Calculated properties

At the r²SCAN+rVV10 level, a neutral C atom on Si's site in clean Si(001)-2×1, calculated in a cell of four dimers (1.18 nm² cell) shows a Hirshfeld charge of the C atom (in the top atomic layer) of -0.31 e, a Hirshfeld charge of the C atom (in the second atomic layer) of -0.28 e, a Hirshfeld charge of the C atom (in the third atomic layer (between the dimer rows)) of -0.25 e, a Hirshfeld charge of the C atom (in the third atomic layer (under a dimer row)) of -0.28 e, a Hirshfeld charge of the C atom (in the fourth atomic layer (between the dimer rows)) of -0.25 e and a Hirshfeld charge of the C atom (in the fourth atomic layer (under a dimer row)) of -0.27 e.